Mo6C5 in C2/m by r2SCAN meta-GGA -> ΔH$_f$ -0.01 eV/atom
NiAu$_2$Sn$_4$ in R$\bar{3}$m, no. 166 by DFT-LDA (remark: doubtful: it includes the strain energy of another functional's geometry) -> ΔH$_f$ -0.07 eV/atom
Sc2InS in R-3m, +3% uniaxial strain along [1-100] by DFT (PBEsol) -> volume 20.5 Å3/atom
NaScPb$_2$O$_6$ in R3, no. 146 by DFT (PBEsol) (remark: without LO-TO splitting) -> highest phonon wavenumber at q = 0 (without LO–TO splitting) 565 cm^-1
NbSn$_3$S$_2$Se$_6$ in P2/m, no. 10, under uniaxial strain of -1.5% in the [001] direction by rev-vdW-DF2 -> near-Fermi-level density of states (DOS, window half-width ≈ 0.4 eV) 0.294 states/eV per atom, strain-induced change in total energy 1.682 meV/atom, uniaxial stress σ (positive in tension) -1.381 GPa
V$_4$Co$_5$Bi$_5$ in I$\bar{4}$, no. 82 by PET-OMat-S (machine-learned potential) -> lowest zone-centre optic mode frequency (negative when imaginary) 64.05 cm^-1
CN6O in Pnma, at 2 GPa by HSE06+D3(BJ) -> calculated E$_g$ 4.69 eV
FeCo2Ga in Fm-3m, at 6 GPa by PBEsol+SOC -> near-Fermi-level density of states (DOS, window half-width ≈ 0.2 eV) 0.323 states/eV per atom, largest on-site spin moment 2.708 μ_B, magnitude of the largest atomic orbital magnetic moment 0.051 μ_B
Sr$_3$Sc$_2$O$_6$ in I4/mmm, no. 139, [100], [001] shear strain component = +2.25% by r²SCAN+rVV10 -> m$_h$* (harmonic average over directions) 1.293 m_e
cubic V$_3$Si by r2SCAN meta-GGA -> lattice parameter a 4.682 Å, ρ$_{calc}$ 5.853 g/cm^3, average distance from each atom to its closest neighbor 2.410 Å, minimum first-shell distance around Si 2.617 Å, longest Si bond length in the first coordination shell 2.617 Å; vs measured: a = 4.722 Å (A15), density 5.7 g/cm³ (A15)
TiCuAg$_3$Al in Amm2, no. 38 by DFT-LDA (remark: doubtful: it includes the strain energy of another functional's geometry) -> ΔH$_f$ -0.09 eV/atom
Co$_8$Li$_3$ZnGe$_4$ in I4/mmm, no. 139 by DFT-LDA -> near-Fermi-level density of states (DOS, window half-width ≈ 0.4 eV) 0.714 states/eV per atom
HfMoSn$_2$Se$_8$ in C2/m, no. 12 by r²SCAN+rVV10 -> ΔH$_f$ -0.67 eV/atom
V$_3$Mo$_{13}$ in Amm2, no. 38 by HSE06 hybrid DFT (remark: doubtful: it includes the strain energy of another functional's geometry) -> ΔH$_f$ -0.09 eV/atom
Ga$_2$AlBN$_4$ in Pm, no. 6 by DFT (PBEsol) -> volume 9.7 Å3/atom
Sc$_2$Si$_4$O$_{11}$ in P$\bar{1}$, no. 2, under uniaxial strain of +1.6% in the [100] direction by r²SCAN+rVV10 (remark: doubtful) -> m$_h$* (harmonic average over directions) 5.761 m_e